First-principles data

PET-MAD-S 1.6+D3(BJ) (machine-learned potential) gives tsumoite (BiTe) (under biaxial strain of -1% in the (0001) plane) an elastic strain energy of 1.089 meV/atom and a mean in-plane stress (negative in compression) of -0.500 GPa.
PET-OMat-S (machine-learned potential) predicts that ordered InP0.25As0.5Sb0.25 [Pmm2] ((001) in-plane biaxial strain of +2.4%, no out-of-plane cell relaxation) has an elastic strain energy of 10.55 meV/atom and a mean in-plane stress (negative in compression) of 2.194 GPa.
DFT (PBE) gives ordered K3Ta0.5Nb0.5O8 [C2] (under biaxial strain of -2% in the (001) plane) an elastic strain energy of 2.774 meV/atom and a mean in-plane stress (negative in compression) of -1.191 GPa.
GFN1-xTB (tight binding) gives a sheet of MoSSe (+0.5% biaxial strain in its plane) an elastic strain energy of 0.466 meV/atom and an average in-plane stress (tensile positive) of 0.476 N/m.
CHGNet 0.3.0 (machine-learned potential) gives CaGa2P2 [P63/mmc] (under biaxial strain of +1.6% in the (0001) plane) an elastic strain energy of 2.392 meV/atom and a mean in-plane stress (negative in compression) of 1.167 GPa.
PBE0 predicts that HfTiSn3S5Se5 [P3m1] (under biaxial strain of -0.75% in the (0001) plane) (remark: doubtful: it includes the strain energy of another functional's geometry) has an elastic strain energy of 3.369 meV/atom.
MACE-MPA-0 (machine-learned potential) gives Cu2NiO4 [Imma] (under biaxial strain of -1% in the (001) plane) (remark: doubtful: it relaxed to a cell whose proportions differ from the given one's by over 8%) an elastic strain energy of 0.822 meV/atom and a mean in-plane stress (negative in compression) of -1.309 GPa.
DFT (PBEsol) gives CaMgAsI [Pmm2] (under biaxial strain of +0.5% in the (001) plane) an elastic strain energy of 0.139 meV/atom and a mean in-plane stress (negative in compression) of 0.142 GPa.
DFT (PBE) predicts that ordered Hf0.5Zr0.5NbO4 [P2/m] (uniaxial strain ∥ [010]: +1.5%) has an elastic strain energy of 1.120 meV/atom and an axial stress under uniaxial loading (tensile positive) of 2.576 GPa.
DFT (PBEsol) predicts that In2GaBAs4 [I-4] ((100) in-plane biaxial strain of +2%, no out-of-plane cell relaxation) has an elastic strain energy of 8.380 meV/atom and a mean in-plane stress (negative in compression) of 3.052 GPa.
MACE-MPA-0 (machine-learned potential) gives Li2CdMn3O8 [R-3m] (under biaxial strain of +3% in the (11-20) plane) an elastic strain energy of 11.91 meV/atom and a mean in-plane stress (negative in compression) of 5.167 GPa.
GFN1-xTB (tight binding) gives a two-dimensional structure of WS2 (in-plane strain: +1%, biaxial) an elastic strain energy of 2.533 meV/atom and an average in-plane stress (tensile positive) of 1.338 N/m.